Computed values

crystal; case; theory; remark; core-level Hf 4f7/2 binding-energy shift (relative to the substrate's own line) [eV]
HfO2 (amorphous, 6.7 surface OH per nm²); "surface Hf atom (bonded to 6 O, and to F of the adsorbate; 3.3 Å below the adsorbate-free surface's top heavy atom) beside intact adsorbed CH2F2, adsorption density 0.84 nm⁻²"; HSE06 ΔSCF on r2SCAN+rVV10 geometries; "its lab check passed, but had no case like this; one small patch, and a learned potential made the glass; less sure for a transition metal in a compound"; 0.37